Computed values

Crystal & Case & Functional & Remark & Nuclear quadrupole coupling constant C_Q of ¹⁷O [MHz] \\
\hline
InGaZnO4 (amorphous, low density, 5.24 g/cm³) & O atom (bonded to 1 In and 2 Zn; 3.56 Å from the defect) at an O vacancy (charge 0; the missing O was bonded to 1 Ga and 3 Zn; nearest metals Ga at 1.6 Å, Zn at 1.7 Å, Zn at 2.5 Å, Zn at 2.6 Å and Zn at 3.7 Å) & LAK on r²SCAN geometries & such values missed their lab check; a learned potential made the glass & 4.58 \\